At the DFT (r2SCAN) level, interstitial Rh in wurtzite GaN (P63mc) (charge -1, atom: Ga with 2 N at 1.87 to 1.91 Å and 1 Rh at 2.16 Å, 2.2 Å from the defect) shows a ground-state q_Bader(Ga) of 1.20 e and a Δq_Bader(Ga) relative to the pristine bulk of -0.41 e. According to DFT (r2SCAN), vacancy-mediated migration of Ga in niobium mononitride (P6̄m2) (occupying the N lattice site, associated with a missing N atom) has a QTAIM charge of Ga in the ground-state configuration of -0.78 e, a magnetic moment of the gallium atom in the minimum-energy configuration of 0 μ_B, a relaxation volume Ω_rel of the lowest-energy state of 12.7 Å³, a d_min(Ga-Nb) in the lowest-energy configuration of 2.35 Å and a d_min(Ga-N) in the lowest-energy configuration of 2.93 Å. At the DFT (r2SCAN) level, a vacant P site paired with Te replacing P (Va_P–Te_P) in zinc-blende gallium(III) phosphide (charge +2, atom: Ga with 2 P at 2.41 Å, 1 Ga at 2.80 Å and 1 Te at 2.82 Å, 1.8 Å from the defect) shows a ground-state q_Bader(Ga) of 0.43 e and a Δq_Bader(Ga) relative to the pristine bulk of -0.37 e. At the DFT (r2SCAN) level, a vacant As site paired with Mg replacing Ga (Va_As–Mg_Ga) in cubic gallium(III) arsenide (charge -2, atom: Ga with 3 As at 2.51 to 2.63 Å and 1 Mg at 2.89 Å, 2.0 Å from the defect) shows a ground-state q_Bader(Ga) of 0.09 e and a Δq_Bader(Ga) relative to the pristine bulk of -0.58 e. At the DFT (r2SCAN) level, interstitial Ga (Gaᵢ) diffusion in dinickel silicide (Pnma) (short axis b, intermediate axis a, long axis c) shows a Bader charge on Ga at the saddle point of 0.20 e, a μ(Ga) at the transition state of 0 μ_B, a saddle-point relaxation volume of 22.3 Å³, a shortest Ga–Ni separation in the transition-state geometry of 2.13 Å and a shortest Ga–Si separation in the transition-state geometry of 2.23 Å. At the DFT (r2SCAN) level, a Li interstitial defect paired with Al replacing Ga (Liᵢ–Al_Ga) in β-gallia (C2/m) (net charge +1, at the Ga lattice position having 6 O atoms 1.94 to 2.07 Å away) shows a Bader charge of one Ga atom 3.7 Å from the defect center of 1.97 e, a Bader charge of one O atom 4.7 Å from the defect center of -1.30 e and a Bader charge of one O atom 5.2 Å from the defect center of -1.30 e. At the r2SCAN on r2SCAN+rVV10 geometries level, a surface Ga atom (bonded to 3 As, and to Cl of the adsorbate; 0.4 Å below the adsorbate-free surface's top heavy atom) beside reacted Si2Cl6 (split into Cl5Si2 (on As) and Cl (on Ga)) on pristine In₀.₅Ga₀.₅As (110) facet (at a coverage of 0.69/nm²) (remark: the alloy is an ordered stand-in; other products may be lower) shows a Bader atomic charge q(Ga) in the electronic ground state of 0.94 e and a final-state partial charge on Ga from Bader analysis, including the charge of the core hole of 0.94 e. According to DFT (r2SCAN), Ga replacing Al paired with Cl replacing O (Ga_Al–Cl_O) in alpha-aluminium oxide (charge +1, atom: Ga with 5 O at 1.82 to 2.16 Å and 1 Cl at 2.30 Å, part of the defect) has a ground-state q_Bader(Ga) of 1.95 e. According to DFT (r2SCAN), Ga replacing Hf paired with C replacing O (Ga_Hf–C_O) in ordered Hf₀.₅Zr₀.₅O₂ (Pc) (polar orthorhombic phase, Hf and Zr in alternate (001) planes, charge +3, on the O site with 2 Zr at 2.04 to 2.16 Å and 1 Hf at 2.13 Å, atom: Ga with 4 O at 1.83 to 2.16 Å and 1 C at 1.94 Å, part of the defect) has a ground-state q_Bader(Ga) of 1.78 e.